{"compound": "GaAu3Cu", "space_group": "P-1, triclinic", "method": "r2SCAN", "elastic constant C44 [GPa]": 35.7, "elastic constant C55 [GPa]": 33.7, "elastic constant C66 [GPa]": 12.1, "elastic constant C14 [GPa]": 0.2, "elastic constant C15 [GPa]": 7.8, "elastic constant C16 [GPa]": -10.3}
{"compound": "C11H11ClN2O2S", "space_group": "P-1, triclinic", "method": "r²SCAN+rVV10", "elastic constant C24 [GPa]": 1.1, "elastic constant C25 [GPa]": -1.6, "elastic constant C26 [GPa]": 5.2, "elastic constant C34 [GPa]": 1.5, "elastic constant C35 [GPa]": -1.2, "elastic constant C36 [GPa]": 1.3}